Relaxed structures from a DFT study of interstitial N near the interface of SiO2 on Si3N4

They can include metastable forms and reference structures, such as a clean host or a free molecule. Learned potentials proposed many of the starting structures, and made any amorphous part.

A periodic cell (H11N82O75Si97, net moment 1 μB), relaxed in r2SCAN:
265
Lattice="11.3 0 0 0 11.3 0 0.0291 0.0511 25.4063" pbc="T T T"
O 6.294 10.137 0.132
Si 6.871 8.62 0.24
N 1.789 6.46 0.332
Si 3.211 9.725 0.303
O 10.509 10.586 0.319
O 8.966 5.921 0.38
N 10.717 7.859 0.421
Si 9.629 2.242 0.675
O 4.984 5.919 0.8
N 4.18 8.36 0.81
O 11.089 2.928 0.913
N 1.67 9.261 0.866
Si 1.16 2.001 1.049
Si 6.115 4.795 1.088
N 3.771 11.142 1.085
N 8.306 3.093 1.286
Si 3.475 3.822 1.323
Si 5.505 10.909 1.278
Si 10.004 6.618 1.405
N 6.264 1.036 1.614
O 2.555 2.531 1.678
N 5.083 3.508 1.73
N 9.259 0.86 1.82
N 6.626 7.962 1.823
Si 10.618 11.121 1.882
N 11.195 5.498 1.988
Si 1.519 6.123 1.952
Si 7.774 1.591 2.071
N 0.677 0.873 2.213
N 2.711 4.958 2.33
N 7.106 5.277 2.43
Si 5.027 8.41 2.365
Si 1.299 9.184 2.565
Si 5.517 2.151 2.726
Si 8.036 3.888 2.798
N 10.977 9.762 2.85
N 5.202 10.048 2.797
Si 7.393 6.921 2.942
N 9.149 7.112 2.892
H 10.264 9.046 2.942
Si 3.753 11.011 2.883
N 1.469 7.534 3.063
N 7.076 2.542 3.41
Si 10.976 4.608 3.444
H 3.622 6.865 3.439
N 2.378 10.173 3.506
N 4.305 1.257 3.634
N 0.875 3.42 3.734
N 9.492 3.833 3.731
N 4.395 7.469 3.668
Si 0.705 1.691 3.821
Si 2.379 4.237 3.844
H 9.723 1.871 4.075
N 10.457 1.281 4.433
Si 9.659 6.715 4.524
N 11.159 5.988 4.632
N 6.817 7.367 4.568
N 2.411 5.662 4.728
Si 1.338 6.913 4.713
N 1.952 1.135 4.898
N 3.428 3.517 4.988
Si 3.517 1.855 5.102
N 8.442 5.543 5.096
Si 5.231 7.19 5.138
Si 1.882 10.709 5.089
H 7.417 2.449 5.198
Si 9.031 4.011 5.452
N 0.314 10.411 5.662
Si 10.269 0.314 5.767
N 9.26 7.772 5.832
Si 7.783 6.827 5.902
N 8.063 2.702 5.958
Si 3.297 4.979 5.959
N 4.856 5.655 6.016
N 1.843 7.697 6.201
N 3.06 10.14 6.233
N 8.906 10.685 6.256
H 10.847 4.995 6.375
H 5.538 10.669 6.421
N 5.054 8.266 6.522
N 4.163 1.531 6.684
N 10.165 4.302 6.66
Si 3.347 8.517 6.78
Si 9.284 9.084 6.869
Si 4.266 11.129 6.968
N 10.722 0.862 7.301
N 2.27 5.167 7.372
Si 5.78 5.261 7.428
N 7.001 6.534 7.375
Si 0.345 10.646 7.367
Si 7.457 2.486 7.545
N 6.05 3.537 7.641
Si 1.817 6.794 7.734
N 7.69 9.155 7.719
Si 7.972 10.891 7.737
Si 6.331 8.119 7.797
N 6.79 0.866 7.913
N 10.742 9.29 7.931
N 1.617 0.217 8.14
Si 4.658 2.551 8.087
N 0.574 3.167 8.287
Si 10.238 3.802 8.255
N 3.159 7.692 8.315
Si 0.515 1.501 8.408
N 8.91 2.72 8.511
Si 1.95 4.069 8.641
N 4.201 10.845 8.697
N 4.884 5.529 8.85
N 3.25 3.081 8.891
N 0.565 6.955 8.929
Si 5.651 0.376 9.231
N 8.871 11.152 9.181
Si 0.205 8.606 9.284
Si 4.293 7.017 9.429
N 5.647 8.105 9.393
Si 2.572 10.966 9.431
Si 9.381 1.459 9.583
N 10.21 4.867 9.601
H 5.262 4.972 9.608
N 5.092 1.866 9.709
N 1.652 9.553 9.856
N 11.058 1.277 9.965
H 9.374 4.818 10.166
N 1.712 4.859 10.168
Si 0.239 5.754 10.206
N 6.468 10.638 10.277
Si 3.56 2.295 10.434
N 2.365 1.007 10.668
Si 5.876 9.105 10.737
Si 8.05 11.159 10.677
N 10.852 8.687 10.873
N 8.416 1.557 10.976
N 3.863 6.554 11.047
H 8.76 7.032 11.085
Si 0.597 0.876 11.379
Si 2.934 5.065 11.355
Si 1.115 9.231 11.45
N 4.399 9.257 11.638
N 3.652 3.498 11.716
N 11.164 6.273 11.841
Si 9.946 7.545 11.783
O 6.944 8.725 11.935
Si 3.747 7.779 12.283
N 0.877 10.688 12.264
N 8.606 10.744 12.271
N 2.009 8.068 12.411
Si 4.415 10.839 12.401
Si 9.025 1.165 12.505
N 10.731 1.598 12.609
O 2.245 5.458 12.788
Si 1.146 6.639 12.941
O 5.48 4.85 12.964
Si 7.288 9.94 13.009
N 5.983 11.082 13.086
Si 4.465 3.587 13.284
N 9.595 8.179 13.337
H 10.178 8.987 13.541
O 3.214 10.902 13.496
O 7.976 1.686 13.648
O 5.364 2.3 13.635
N 4.704 7.299 13.752
Si 1.632 10.703 13.797
Si 5.961 6.068 13.921
O 7.456 6.759 13.905
Si 6.456 1.179 13.975
Si 0.069 1.885 14.149
O 1.056 3.155 14.26
O 0.786 6.861 14.517
Si 8.392 7.965 14.53
O 0.982 0.623 14.591
O 3.512 3.77 14.625
O 1.233 9.423 14.674
N 7.448 9.418 14.655
O 10.177 2.028 15.213
O 6.093 5.244 15.323
Si 4.467 7.996 15.319
O 6.482 0.601 15.504
Si 2.164 3.337 15.451
Si 1.418 8.036 15.462
N 4.768 9.717 15.494
O 2.966 7.696 15.77
Si 6.417 10.293 15.786
N 3.851 10.557 15.818
O 9.086 7.831 15.984
O 2.347 1.935 16.28
O 5.572 7.442 16.395
O 1.496 4.436 16.492
Si 6.282 6.006 16.732
Si 10.2 1.958 16.821
O 10.462 5.837 16.837
O 0.77 8.221 16.921
Si 9.262 6.831 17.247
O 0.07 0.984 17.329
O 8.725 1.504 17.25
O 7.788 6.133 17.311
Si 1.68 0.908 17.405
Si 0.152 4.692 17.407
O 6.504 10.1 17.403
O 10.513 3.39 17.46
O 1.9 10.585 17.573
O 5.452 5.15 17.776
Si 1.168 9.249 18.133
O 4.733 2.788 18.362
Si 7.998 1.852 18.643
O 7.328 3.33 18.6
O 2.301 1.577 18.748
O 9.604 7.519 18.687
Si 5.92 10.843 18.735
O 4.422 0.155 18.752
Si 5.822 3.926 18.75
O 11.039 9.703 18.752
O 0.501 5.078 18.924
O 6.814 0.845 18.961
Si 3.87 1.642 19.121
O 2.048 8.383 19.214
Si 9.945 8.846 19.576
O 9.101 1.565 19.783
O 8.547 9.603 19.828
O 6.035 9.888 20.044
O 5.739 4.618 20.202
O 3.822 6.549 20.193
Si 0.717 4.952 20.517
Si 2.49 7.451 20.483
O 3.961 2.128 20.662
O 1.832 3.794 20.709
O 1.306 6.416 20.943
Si 7.386 9.86 20.942
Si 4.824 5.614 21.087
O 10.602 8.733 21.069
Si 8.996 1.005 21.301
O 10.647 4.533 21.332
Si 3.135 3.237 21.495
O 10.275 0.072 21.621
O 7.706 11.333 21.585
O 2.891 8.43 21.722
O 3.969 4.55 21.971
O 5.774 6.552 21.974
O 8.95 2.405 22.118
O 7.298 8.705 22.069
Si 10.854 9.955 22.139
O 1.135 10.252 22.359
Si 10.049 3.542 22.509
O 2.667 2.437 22.795
Si 6.807 7.383 22.889
O 11.29 2.65 23.012
Si 2.198 9.19 22.957
O 8.077 6.443 23.27
O 10.137 9.462 23.496
Si 1.421 2.91 23.676
O 1.453 4.594 23.736
O 9.362 4.322 23.757
O 1.274 8.134 23.78
O 3.675 6.535 24
O 3.227 9.815 24.057
N 6.111 7.766 24.403
Si 8.321 5.348 24.454
Si 2.537 5.489 24.568
H 9.52 1.798 24.717
O 1.53 1.851 24.902
O 6.904 4.748 25.023
Si 4.696 7.158 25.136
Si 9.962 9.267 25.084
O 3.354 4.224 25.179
O 8.441 8.889 25.347
Si 1.072 7.981 25.371

A periodic cell (H11N82O75Si97, net moment 1 μB), relaxed in r2SCAN:
265
Lattice="11.3 0 0 0 11.3 0 0.0291 0.0511 25.4063" pbc="T T T"
O 6.305 10.135 0.139
Si 6.888 8.621 0.249
N 1.8 6.458 0.332
Si 3.225 9.719 0.307
O 10.526 10.588 0.307
O 8.963 5.937 0.394
N 10.728 7.858 0.416
Si 9.638 2.243 0.668
O 4.998 5.919 0.8
N 4.194 8.357 0.819
O 11.099 2.926 0.904
N 1.681 9.257 0.863
Si 1.171 2.001 1.045
Si 6.127 4.793 1.088
N 3.78 11.139 1.087
N 8.315 3.093 1.28
Si 3.484 3.821 1.326
Si 5.513 10.907 1.282
Si 10.012 6.624 1.414
N 6.269 1.036 1.61
O 2.565 2.529 1.679
N 5.091 3.507 1.731
N 9.265 0.857 1.809
N 6.64 7.963 1.833
Si 10.626 11.12 1.872
N 11.201 5.498 1.989
Si 1.526 6.12 1.952
Si 7.781 1.59 2.062
N 0.682 0.874 2.208
N 2.716 4.954 2.332
N 7.113 5.276 2.434
Si 5.039 8.41 2.376
Si 1.306 9.18 2.561
Si 5.523 2.149 2.725
Si 8.043 3.886 2.792
N 10.984 9.761 2.84
N 5.212 10.05 2.802
N 9.156 7.11 2.906
H 10.269 9.049 2.947
Si 3.76 11.01 2.884
Si 7.4 6.918 2.955
N 1.474 7.53 3.064
N 7.084 2.539 3.402
Si 10.98 4.606 3.445
H 3.624 6.878 3.455
N 2.384 10.17 3.502
N 4.31 1.256 3.635
N 0.877 3.415 3.734
N 9.493 3.834 3.728
N 4.404 7.474 3.682
Si 0.705 1.684 3.822
Si 2.382 4.231 3.846
H 9.719 1.851 4.079
N 10.458 1.267 4.437
Si 9.659 6.705 4.539
N 11.162 5.981 4.635
N 6.822 7.365 4.584
N 2.416 5.658 4.729
Si 1.34 6.907 4.714
N 1.953 1.127 4.898
N 3.428 3.51 4.993
Si 3.518 1.847 5.106
N 8.439 5.536 5.112
Si 1.884 10.7 5.086
H 7.398 2.449 5.188
Si 5.237 7.189 5.154
Si 9.024 3.997 5.444
N 0.316 10.393 5.657
Si 10.267 0.291 5.769
N 8.047 2.691 5.947
Si 7.782 6.823 5.923
N 9.264 7.758 5.851
Si 3.3 4.972 5.961
N 4.863 5.645 6.017
N 1.837 7.688 6.204
N 3.062 10.125 6.228
H 10.866 4.953 6.348
N 8.902 10.665 6.264
H 5.537 10.658 6.414
N 10.18 4.262 6.632
N 5.051 8.252 6.552
N 4.16 1.518 6.689
Si 3.341 8.505 6.788
Si 9.281 9.067 6.887
Si 4.266 11.113 6.968
N 10.723 0.831 7.305
N 2.264 5.155 7.371
Si 5.786 5.247 7.43
N 6.998 6.528 7.398
Si 0.35 10.62 7.363
Si 7.454 2.464 7.538
N 6.05 3.52 7.649
Si 1.805 6.78 7.734
N 7.679 9.136 7.734
Si 7.961 10.869 7.743
Si 6.317 8.109 7.848
N 6.784 0.847 7.918
N 10.747 9.27 7.934
N 1.625 0.187 8.135
Si 4.656 2.537 8.093
Si 10.239 3.767 8.227
N 0.575 3.135 8.265
N 3.145 7.678 8.319
Si 0.525 1.472 8.401
N 8.919 2.681 8.479
Si 1.937 4.05 8.632
N 4.201 10.823 8.697
N 4.889 5.523 8.842
N 3.249 3.08 8.891
N 0.556 6.935 8.933
Si 5.645 0.358 9.237
N 8.863 11.115 9.186
Si 0.21 8.59 9.29
Si 4.276 6.995 9.429
Si 2.575 10.946 9.436
N 5.606 8.12 9.458
Si 9.395 1.42 9.552
N 10.184 4.841 9.565
H 5.249 4.962 9.607
N 5.077 1.844 9.716
N 1.659 9.534 9.867
N 11.071 1.244 9.957
H 9.344 4.778 10.122
N 1.665 4.811 10.166
Si 0.201 5.725 10.193
N 6.444 10.639 10.306
Si 3.543 2.281 10.426
N 2.387 0.975 10.669
Si 8.032 11.162 10.681
Si 5.829 9.132 10.826
N 8.422 1.562 10.932
N 10.849 8.68 10.87
N 3.817 6.48 11.015
H 8.727 7.058 11.026
Si 0.609 0.855 11.376
Si 2.881 5.008 11.354
Si 1.116 9.207 11.459
N 3.639 3.466 11.725
N 11.099 6.249 11.822
Si 9.908 7.547 11.751
N 4.389 9.198 11.83
O 6.954 8.756 11.975
Si 3.713 7.646 12.276
N 0.864 10.663 12.277
N 8.61 10.786 12.282
N 1.984 8.002 12.384
Si 9.028 1.21 12.464
N 10.738 1.604 12.594
O 2.164 5.407 12.771
O 5.631 4.679 12.938
Si 1.084 6.608 12.918
Si 7.324 9.967 13.046
N 5.993 11.097 13.104
Si 4.469 10.308 13.203
Si 4.489 3.532 13.279
N 9.549 8.201 13.297
O 3.159 11.235 13.424
O 7.963 1.796 13.548
H 10.104 9.036 13.463
O 5.316 2.235 13.73
N 4.632 6.994 13.678
Si 1.641 10.754 13.792
Si 6.009 5.939 13.88
O 7.447 6.75 13.895
Si 6.505 1.2 13.992
Si 0.039 1.869 14.154
O 1.09 3.088 14.229
O 0.729 6.895 14.487
Si 8.376 7.97 14.522
O 0.852 0.551 14.641
O 3.521 3.808 14.598
O 1.524 9.419 14.672
N 4.462 9.396 14.694
N 7.458 9.437 14.695
O 10.159 2.081 15.224
Si 4.417 7.774 15.183
O 6.138 5.212 15.335
Si 2.19 3.317 15.414
Si 1.473 8 15.436
O 6.805 0.691 15.518
N 4.836 10.42 15.51
O 2.961 7.461 15.791
O 9.136 7.828 15.943
Si 6.531 10.411 15.876
O 2.422 1.895 16.21
O 5.558 7.463 16.318
O 1.483 4.38 16.47
Si 6.299 6.045 16.712
Si 10.217 1.969 16.833
O 10.479 5.842 16.845
O 0.799 8.263 16.873
Si 9.293 6.864 17.231
O 0.123 1.018 17.308
O 8.772 1.478 17.31
O 7.797 6.208 17.306
Si 1.731 0.917 17.355
Si 0.16 4.683 17.404
O 10.498 3.399 17.492
O 6.639 10.15 17.479
O 1.986 10.589 17.461
O 5.482 5.203 17.78
Si 1.222 9.278 18.083
O 4.775 2.823 18.345
O 7.371 3.37 18.584
O 4.479 0.18 18.722
O 2.351 1.584 18.698
Si 8.039 1.891 18.681
Si 5.862 3.966 18.736
O 9.652 7.58 18.655
O 11.105 9.753 18.722
Si 5.985 10.886 18.783
O 0.536 5.079 18.912
O 6.84 0.91 19.04
Si 3.915 1.667 19.094
O 2.091 8.411 19.175
Si 10.002 8.901 19.554
O 9.139 1.616 19.826
O 8.6 9.643 19.844
O 6.079 9.928 20.088
O 5.773 4.642 20.195
O 3.848 6.571 20.181
Si 0.741 4.968 20.508
Si 2.513 7.475 20.456
O 3.981 2.145 20.638
O 1.854 3.808 20.706
O 1.328 6.44 20.911
O 10.669 8.78 21.043
Si 7.441 9.881 20.971
Si 4.849 5.636 21.075
Si 9.033 1.036 21.337
O 10.674 4.555 21.335
Si 3.161 3.252 21.483
O 7.757 0.048 21.625
O 10.319 0.106 21.644
O 2.9 8.451 21.703
O 3.996 4.566 21.954
O 5.791 6.579 21.968
O 7.344 8.712 22.082
Si 10.891 9.981 22.145
O 8.972 2.433 22.157
O 1.168 10.276 22.389
Si 10.082 3.568 22.521
O 2.701 2.449 22.786
Si 6.83 7.392 22.893
O 11.323 2.665 23.005
Si 2.222 9.192 22.959
O 8.091 6.44 23.272
O 10.156 9.457 23.485
Si 1.454 2.919 23.669
O 1.481 4.604 23.724
O 9.407 4.349 23.776
O 1.295 8.13 23.775
O 3.694 6.54 24.002
O 3.257 9.801 24.061
N 6.131 7.769 24.409
Si 8.337 5.354 24.462
Si 2.556 5.494 24.568
H 9.529 1.803 24.707
O 1.555 1.861 24.897
O 6.92 4.748 25.023
Si 4.714 7.161 25.14
Si 9.977 9.268 25.075
O 3.367 4.226 25.181
O 8.456 8.898 25.345
Si 1.083 7.978 25.367

A periodic cell (H11N82O75Si97, charge +1, net moment 2 μB), relaxed in r2SCAN:
265
Lattice="11.3 0 0 0 11.3 0 0.0291 0.0511 25.4063" pbc="T T T"
O 6.304 10.135 0.136
Si 6.888 8.622 0.247
N 1.8 6.457 0.326
Si 3.226 9.72 0.305
O 10.526 10.59 0.309
O 8.965 5.936 0.393
N 10.728 7.859 0.415
Si 9.639 2.243 0.666
O 4.996 5.918 0.797
N 4.193 8.356 0.817
O 11.1 2.925 0.902
N 1.681 9.258 0.859
Si 1.172 2.001 1.044
Si 6.126 4.794 1.085
N 3.78 11.14 1.086
N 8.314 3.092 1.276
Si 3.484 3.821 1.323
Si 5.514 10.908 1.279
Si 10.013 6.624 1.411
N 6.269 1.036 1.61
O 2.564 2.531 1.682
N 5.092 3.508 1.729
N 9.268 0.86 1.812
N 6.639 7.964 1.832
Si 1.528 6.12 1.946
Si 10.627 11.121 1.873
N 11.203 5.499 1.987
Si 7.782 1.589 2.06
N 0.683 0.875 2.21
N 2.719 4.957 2.33
N 7.112 5.276 2.432
Si 5.039 8.412 2.372
Si 1.306 9.181 2.557
Si 5.524 2.15 2.723
Si 8.042 3.886 2.785
N 10.985 9.763 2.843
N 5.211 10.05 2.801
N 9.156 7.108 2.906
H 10.27 9.049 2.942
Si 3.76 11.01 2.881
Si 7.401 6.918 2.95
N 1.475 7.531 3.06
N 7.085 2.54 3.402
Si 10.98 4.606 3.44
H 3.626 6.875 3.45
N 2.384 10.17 3.503
N 4.31 1.256 3.636
N 0.878 3.418 3.734
N 9.493 3.835 3.722
N 4.402 7.476 3.681
Si 0.706 1.688 3.818
Si 2.383 4.233 3.841
H 9.715 1.84 4.061
N 10.459 1.274 4.439
Si 9.659 6.704 4.536
N 11.162 5.981 4.636
N 6.824 7.363 4.584
N 2.415 5.659 4.729
Si 1.339 6.908 4.705
N 1.951 1.13 4.901
N 3.428 3.511 4.993
Si 3.518 1.849 5.1
N 8.442 5.533 5.118
Si 5.237 7.189 5.147
Si 1.883 10.703 5.081
H 7.398 2.444 5.183
Si 9.025 3.991 5.434
N 0.315 10.398 5.659
Si 10.266 0.297 5.765
N 8.045 2.688 5.946
Si 7.783 6.82 5.921
N 9.263 7.758 5.853
Si 3.3 4.973 5.956
N 4.861 5.649 6.02
N 1.837 7.69 6.2
N 3.058 10.13 6.233
H 10.88 4.93 6.329
N 8.901 10.668 6.265
H 5.54 10.659 6.418
N 10.189 4.246 6.619
N 5.05 8.255 6.551
N 4.158 1.52 6.692
Si 3.339 8.508 6.78
Si 9.28 9.069 6.882
Si 4.266 11.115 6.964
N 10.718 0.835 7.309
N 2.264 5.158 7.372
Si 5.786 5.251 7.426
N 6.998 6.531 7.4
Si 0.35 10.626 7.36
Si 7.451 2.468 7.533
N 6.048 3.523 7.651
Si 1.805 6.783 7.725
N 7.679 9.142 7.742
Si 7.962 10.873 7.737
Si 6.317 8.112 7.834
N 6.783 0.848 7.926
N 10.746 9.279 7.937
N 1.622 0.194 8.141
Si 4.654 2.54 8.086
Si 10.235 3.772 8.216
N 0.571 3.14 8.274
N 3.142 7.683 8.318
Si 0.521 1.478 8.397
N 8.914 2.689 8.484
Si 1.934 4.053 8.625
N 4.204 10.826 8.701
N 4.89 5.523 8.844
N 3.246 3.082 8.892
N 0.559 6.942 8.934
Si 5.644 0.366 9.235
N 8.859 11.126 9.19
Si 0.213 8.596 9.282
Si 4.273 6.995 9.416
Si 2.579 10.951 9.43
N 5.605 8.123 9.458
Si 9.395 1.432 9.552
N 10.178 4.848 9.555
H 5.258 4.967 9.608
N 5.078 1.851 9.721
N 1.667 9.537 9.871
N 11.072 1.25 9.963
H 9.325 4.807 10.093
N 1.657 4.814 10.165
Si 0.195 5.729 10.179
N 6.433 10.653 10.332
Si 3.544 2.288 10.42
N 2.398 0.973 10.685
Si 8.03 11.174 10.675
Si 5.839 9.129 10.81
N 8.424 1.569 10.943
N 10.851 8.692 10.869
N 3.816 6.481 11.012
H 8.722 7.075 11.019
Si 2.87 5.011 11.345
Si 0.621 0.862 11.371
Si 1.116 9.213 11.453
N 3.632 3.477 11.723
Si 9.91 7.555 11.737
N 11.092 6.254 11.815
N 4.388 9.188 11.838
O 6.938 8.752 11.992
Si 3.69 7.634 12.263
N 0.886 10.667 12.284
N 8.608 10.787 12.279
N 1.979 8.007 12.393
Si 9.04 1.207 12.465
N 10.743 1.594 12.602
O 2.17 5.423 12.775
O 5.623 4.701 12.941
Si 1.07 6.608 12.911
Si 7.343 9.961 13.038
Si 4.473 10.319 13.135
N 5.985 11.077 13.152
Si 4.475 3.551 13.266
N 9.55 8.219 13.286
H 10.101 9.059 13.438
O 3.18 11.201 13.504
O 7.972 1.761 13.579
O 5.311 2.241 13.684
N 4.642 7.022 13.687
Si 1.624 10.743 13.806
Si 6.026 5.95 13.883
O 7.453 6.774 13.902
Si 6.494 1.219 13.976
Si 0.043 1.866 14.159
O 1.114 3.067 14.22
O 0.691 6.897 14.477
Si 8.409 7.968 14.528
O 3.53 3.808 14.605
O 0.842 0.537 14.657
O 1.552 9.404 14.681
N 7.49 9.455 14.704
N 4.455 9.404 14.755
O 10.166 2.094 15.227
Si 4.36 7.692 15.213
O 6.15 5.224 15.334
Si 2.196 3.305 15.42
Si 1.418 7.989 15.444
O 6.676 0.704 15.527
N 4.861 10.178 15.687
O 2.907 7.43 15.797
O 9.159 7.836 15.947
Si 6.637 10.421 15.889
O 2.436 1.877 16.205
O 5.518 7.449 16.328
O 1.473 4.36 16.468
Si 6.303 6.038 16.724
Si 10.215 1.972 16.837
O 10.479 5.835 16.843
O 0.765 8.271 16.878
Si 9.307 6.867 17.244
O 0.124 1.023 17.306
O 8.761 1.471 17.29
O 7.796 6.237 17.302
Si 1.729 0.912 17.362
Si 0.155 4.675 17.415
O 10.482 3.399 17.503
O 6.668 10.151 17.474
O 1.982 10.582 17.452
O 5.482 5.189 17.774
Si 1.214 9.278 18.096
O 4.78 2.814 18.338
O 7.375 3.37 18.574
O 4.488 0.176 18.698
O 2.356 1.575 18.699
Si 8.048 1.894 18.677
Si 5.863 3.957 18.744
O 9.665 7.582 18.66
O 11.103 9.761 18.731
Si 5.992 10.889 18.795
O 0.541 5.077 18.912
O 6.845 0.912 19.025
Si 3.92 1.663 19.096
O 2.094 8.401 19.163
Si 10.006 8.902 19.569
O 9.15 1.607 19.811
O 8.596 9.635 19.839
O 6.085 9.922 20.082
O 5.777 4.642 20.192
O 3.853 6.569 20.178
Si 0.749 4.963 20.513
Si 2.518 7.472 20.459
O 3.99 2.138 20.636
O 1.867 3.806 20.694
O 1.332 6.439 20.907
Si 7.447 9.877 20.977
Si 4.853 5.635 21.08
O 10.674 8.778 21.05
Si 9.041 1.037 21.332
O 10.681 4.552 21.332
Si 3.166 3.246 21.485
O 7.759 0.052 21.61
O 10.322 0.103 21.634
O 2.901 8.457 21.695
O 4.004 4.559 21.952
O 5.797 6.581 21.963
O 8.976 2.437 22.14
O 7.347 8.711 22.083
Si 10.897 9.984 22.153
O 1.174 10.281 22.386
Si 10.086 3.568 22.522
O 2.7 2.44 22.78
Si 6.833 7.389 22.898
O 11.325 2.66 23.002
Si 2.226 9.195 22.959
O 8.095 6.438 23.27
O 10.157 9.465 23.486
Si 1.456 2.915 23.668
O 1.486 4.601 23.712
O 9.408 4.346 23.774
O 1.296 8.133 23.77
O 3.695 6.539 23.997
O 3.262 9.801 24.058
N 6.13 7.768 24.408
Si 8.339 5.352 24.462
Si 2.557 5.493 24.563
H 9.53 1.8 24.707
O 1.559 1.861 24.897
O 6.92 4.748 25.021
Si 4.712 7.16 25.137
Si 9.976 9.27 25.078
O 3.364 4.224 25.179
O 8.455 8.896 25.342
Si 1.084 7.979 25.363
